Calculated properties

Within HSE, Y$_{5}$TaWO$_{12}$ in C2, monoclinic is found to have a total magnetic moment per atom of 0.00 μ_B/atom.
Within r²SCAN, YThN$_{2}$ in R-3m, rhombohedral is found to have a total magnetic moment per atom of 0.00 μ_B/atom.
Within r2SCAN+rVV10, HgAu$_{2}$SiTe$_{4}$ in P-4, tetragonal is found to have a total magnetic moment per atom of 0.00 μ_B/atom.
Within r²SCAN, K$_{2}$Nb$_{2}$MoO$_{6}$ in Amm2, orthorhombic is found to have a total magnetic moment per atom of 0.00 μ_B/atom.